{"compound": "amorphous SiO2 with 4.1 OH per nm²", "system": "MoOF4 adsorbed on a full inhibitor layer of (dimethylamino)trimethylsilane (bound by SiMe3(NMe2) + H* → SiC3H9* + C2H7N; 2.8 per nm²), 1.45 nm² cell, gas at 10 Pa", "method": "transition-state theory on r²SCAN+rVV10", "remark": "not checked against measurements; one patch of a glass that a learned potential made; the slab has a lower form; with estimated vibrations", "base-10 logarithm of the equilibrium fractional coverage of the intact adsorbate at 400 °C, without reactions": -9.0}
{"compound": "amorphous Si3N4 surface with 4.3 NH2 nm⁻² and 4.3 NH nm⁻²", "system": "MoO2Cl2 adsorbed on a full inhibitor layer of 1,2-ethanedithiol (bound by ethanedithiol + NH2* → C2H5S2* + NH3; 3.4 per nm²), less one molecule per cell,, 1.16 nm² surface unit cell, gas-phase pressure of 10 Pa", "method": "transition-state theory on r²SCAN+rVV10", "remark": "not checked against measurements; one patch of a glass that a learned potential made; the reference layer relaxed to a lower form; the slab has a lower form; with estimated vibrations", "base-10 logarithm of the equilibrium fractional coverage of the intact adsorbate at 400 °C, without reactions": -8.5}
{"compound": "Ru (0001), bare", "system": "(1-ethyl-1,4-cyclohexadiene)(ethylbenzene)ruthenium adsorbed on a full inhibitor layer of pyridine (bound by pyridine → pyridine*; 2.5 per nm²), less one molecule per cell,, 1.57 nm² surface unit cell, gas-phase pressure of 10 Pa", "method": "transition-state theory on rev-vdW-DF2//r²SCAN+rVV10", "remark": "not checked against measurements; with estimated vibrations", "base-10 logarithm of the equilibrium fractional coverage of the intact adsorbate at 250 °C, without reactions": -1.7}